tetragonal Pb2ZrNbO6 (space group P4/mmm), +3% [001] uniaxial strain | PBE | DOS within ~0.2 eV of E_F: 0.363 states/eV per atom | ΔE vs. the undeformed cell: 8.717 meV atom⁻¹ | uniaxial normal stress (compression negative): 6.435 GPa